First-principles data

perovskite (SrZrO$_{3}$)_8 containing 4 substitutional Hf at Zr positions, one quasi-random cell, stress-free, space group P-1, pseudocubic axes a ≤ b ≤ c | PBEsol on r2SCAN+rVV10 geometries (remark: not checked against measurements) | site-averaged aa component of the Hf Born effective charge tensor 5.79 e | mean Hf BEC along b 5.78 e | mean cc component of the Born effective charge tensor of Hf 5.78 e | site-averaged aa component of the O Born effective charge tensor -2.77 e | mean O BEC along b -2.78 e | mean cc component of the Born effective charge tensor of O -2.78 e